Simulation summary

initially clean W(110) with 4.7 Cl atoms added per nm², recoil ejection of W from the surface, kick along the outward normal to the W atom, which has 10 W-W and 2 W-Cl bonds to the surface and lies 1.83 Å below the highest atom, 0.85 nm² cell at 0 K, one trajectory after a recoil of 13.31 eV by r²SCAN molecular dynamics -> backward pull on the W atom 15.08 fs into the trajectory 6.17 eV/Å, backward pull on the W atom 31.74 fs into the trajectory 5.46 eV/Å, backward pull on the W atom 47.96 fs into the trajectory 3.23 eV/Å, backward pull on the W atom 70.16 fs into the trajectory 2.88 eV/Å, backward pull on the W atom 95.94 fs into the trajectory 2.51 eV/Å, backward pull on the W atom 122.73 fs into the trajectory 1.84 eV/Å